First-principles data

Q: What does the study of adsorption in HSE06+D4 (starting from r2SCAN+rVV10's structures) give for the (011) surface of SrAl2Te2Se2 (Cccm)?
A: The adsorption energy of oxygen from HSE06 with the D4 dispersion correction is 0.63 eV, the adsorption energy of sulfur from HSE06 with the D4 dispersion correction is -0.08 eV and the HSE06+D4 adsorption energy difference (O minus S) is 0.705 eV.

Q: What does hybrid DFT (HSE06) give for Zr<sub>8</sub>AlGe<sub>7</sub>O<sub>32</sub> (I-4) (remark: the magnetic order is undecided)?
A: The total magnetic moment per atom is 0.0 μ_B/atom.

Q: What does r2SCAN+rVV10 give for Pb27CoSn8Te36 (Pm)?
A: The D<sub>calc</sub> is 7.69 g/cm3, the signed distance to the hull of all other phases (positive above) is 22 meV atom⁻¹, the cohesive energy is 3.28 eV atom⁻¹ and the electronic density of states at the Fermi level N(E<sub>F</sub>) is 0.00 per eV per atom.

Task: estimate the the study of a defect (r2SCAN, against HSE06's band edges) result for Pd on the Ag site (Pd<sub>Ag</sub>) in Ag<sub>3</sub>PS<sub>4</sub> (silver thiophosphate) (Pmn2<sub>1</sub>).
Answer: E<sub>form</sub> (mid-gap Fermi level, growth conditions favoring the defect) 1.01 eV

Q: What does DFT (r2SCAN) give for the scandium nickel germanide Sc<sub>3</sub>Ni<sub>4</sub>Ge<sub>4</sub> (Immm)?
A: The shear modulus G is 86 GPa and the Young's modulus (Y) is 213 GPa.

Q: What does hybrid DFT (HSE06) give for the lithium copper aluminum telluride LiCuAl<sub>2</sub>Te<sub>4</sub> (I-4)?
A: The computed energy gap is 2.6 eV.

Q: What does r2SCAN with spin-orbit coupling give for In<sub>2</sub>GeSe (I-42d)?
A: The r²SCAN single-axis weight of the spin polarisation at the bottom of the conduction band is 50 %, the r2SCAN overall share of conduction-band-edge spins along a single axis is 50 % and the r2SCAN VBM valley splitting is 0.000 meV.

Task: estimate the DFT (r2SCAN) result for the barium cobalt oxide Ba<sub>7</sub>Co<sub>6</sub>O<sub>19</sub> (C2/m).
Answer: volume per atom 13 Å3/atom

Q: What does DFT (r2SCAN) give for CaLaPt intermetallic (Pnma)?
A: The D<sub>calc</sub> is 7.37 g/cm3, the signed distance to the hull of all other phases (positive above) is 33 meV atom⁻¹, the cohesive energy is 4.75 eV atom⁻¹ and the electronic density of states at the Fermi level N(E<sub>F</sub>) is 0.78 per eV per atom.

In experiments on CaZn(CO3)2 (R-3), the density is 3.45 g/cm³ (minrecordite, given as specific gravity).
Q: What does hybrid DFT (HSE06) give for CaZn(CO3)2 (R-3)?
A: The computed smallest valence-to-conduction band separation at the same k-point is 7.09 eV, the D<sub>calc</sub> is 3.46 g/cm3 and the signed distance to the hull of all other phases (positive above) is 11 meV atom⁻¹.

Task: estimate the DFT (r2SCAN) result for ordered Ba<sub>1.75</sub>Ca<sub>0.25</sub>MnFeO<sub>6</sub> (R3m).
Answer: computed energy gap 0.0 eV

Q: What does r2SCAN+rVV10 give for Y<sub>5</sub>P<sub>4</sub>S (I4/mmm)?
A: The volume per atom is 22 Å3/atom.

Task: estimate the r2SCAN+U result for monoclinic lanthanum niobate.
Answer: total magnetic moment per atom 0.0 μ_B/atom

Q: What does DFT (r2SCAN) give for Mn<sub>6</sub>Fe<sub>7</sub> intermetallic (R3m) (no spin)?
A: The volume per atom is 10 Å3/atom.

Task: estimate the hybrid DFT (HSE06) result for the thallium bismuth oxide TlBiO<sub>3</sub> (R3c).
Answer: formation energy from the elements -0.8 eV atom⁻¹

Task: estimate the DFT (r2SCAN) result for the (010) surface of Ba3SeO6 (C2/m).
Answer: surface energy 0.6 J/m2